{"formula": "N on C's site with added H near the interface of SiO2 on 4H-SiC(11-20)", "case": "2.4 Å into the 4H-SiC from interface 1", "xc": "DFT-HSE06", "remark": "one site in one model; the passivant doesn't stay bonded at the defect; its depth differs with its charge; this method missed its lab check", "E_t − E_v (+2/0), 4H-SiC [eV]": 0.43}